Ga2AlB3N6 (Amm2, no. 38); PBE+D3(BJ); d_max from Al to its first coordination shell: 1.718 Å